DFT results

When orthorhombic Cr2FeRhN (Pmm2, #25) is calculated with r²SCAN, the bulk modulus is 170 GPa.